Computed values

C17H22N2O2 (P1, no. 1)
functional: r2SCAN+rVV10
elastic constant C11: 31.9 GPa
elastic constant C12: 12.2 GPa
elastic constant C13: 9.5 GPa
elastic constant C22: 24.6 GPa
elastic constant C23: 11.9 GPa
elastic constant C33: 21.1 GPa

Zr4Co2Ga5 (P2/m, no. 10)
functional: DFT-r2SCAN
bare plasma frequency ωpl: 2.60 eV
RMS Fermi velocity: 3.20 ×10⁵ m/s
ρλ: 24.9 ×10⁻¹⁶ Ω m²
smallest principal plasma frequency: 1.80 eV
largest principal plasma frequency: 3.55 eV
ρλ product along the best axis: 14.1 ×10⁻¹⁶ Ω m²

Rb4Pt2AsP (Amm2, no. 38)
functional: r2SCAN+rVV10
DOS at the Fermi level (SOC included): 0.25 per eV per atom

Rb2O2 (Immm, no. 71)
functional: DFT-HSE06
theoretical direct gap Eg^dir: 3.47 eV
bandgap calculated with spin–orbit coupling (SOC): 3.39 eV

HfTa5 (Cmmm, no. 65)
functional: DFT-r2SCAN
incompressibility: 178 GPa

C6H6BrFeNO3S2 (P21/c, no. 14)
functional: r2SCAN+rVV10
C 2p orbital occupancy per atom: 2.4
mean energy of the filled carbon 2p states measured from the valence band edge: -5.78 eV
O 2p orbital occupancy per atom: 4.4
mean energy of the filled oxygen 2p states measured from the valence band edge: -6.64 eV
S 3p orbital occupancy per atom: 4.2
mean energy of the filled sulfur 3p states measured from the valence band edge: -2.23 eV

Ba3SrPa2N6 (C2/m, no. 12)
functional: DFT-r2SCAN
cell volume per atom: 19.0 A^3/atom

Hf5Al (Cmmm, no. 65)
functional: DFT-r2SCAN
closest Hf–Al contact distance: 3.07 angstrom
shortest Hf–Hf distance: 3.07 angstrom